{"compound": "reaction Ir(EtCp)(chd)* + O* → Ir(chd)* + cyclo[C(CH2CH3)(O)CHCHCHCH]* on Ir(111)", "system": "chd: 1,3-cyclohexadiene", "method": "harmonic transition-state theory on rev-vdW-DF2", "remark": "this method missed its lab check on barriers; the path may rise further; only an estimate, as no saddle converged", "log10 of the forward rate constant in s⁻¹ (200 °C, per site at unit coverages)": 2.9, "log10 of the forward rate constant in s⁻¹ (300 °C, per site at unit coverages)": 4.7, "log10 of the forward rate constant in s⁻¹ (400 °C, per site at unit coverages)": 5.9, "log10 of the backward rate constant in s⁻¹ (300 °C, per site at unit coverages)": -16.6}